Computed values

ordered Cs0.5K0.5AgF3 (space group I422) by PBEsol (remark: doubtful: the cell and its end members may not have kept one structure) => enthalpy of mixing ΔH_mix from the I4/mcm end members CsAgF3 and KAgF3 3.477 meV/atom
C4 Nb1 Zr4(0 0 1) slab (space group I4/m), 9.3 Å film by HSE06 => workfunction 3.36 eV
Ba2 Mg3 Si4 (space group P-1), Sr_Ba defect (14-fold site), 1 in 8 by HSE06 => electronic density of states near the Fermi level (within about 0.4 eV) 0.211 states/eV per atom
Al1 As4 In5 Sb2 (space group P1), V_As^{0} defect (site 4 of 4), 24-atom cell, from the pure elements by LDA (remark: doubtful: it includes the strain energy of another functional's geometry) => formation energy E_f 2.77 eV
hexagonal YGaO3 (space group P63cm), Hf_Y defect (site 1 of 2), 1 in 6 by SevenNet-0 (machine-learned potential) => substitutional energy 0.16 eV
Mo1 Se2 Te4 W2 (space group P-6m2) by r2SCAN+rVV10 => lattice constant a 3.457 Å, unit-cell edge length c 21.46 Å
Sr2Ru3O8 (space group C2/m) by PBEsol (remark: doubtful) => atomic volume 13.5 A^3/atom
Ba6 Ni5 O15 (space group R32), Al_Ni defect (site 3 of 3), 1 in 5 by HSE06 (remark: doubtful) => computed largest energy gap near the Fermi level 2.044 eV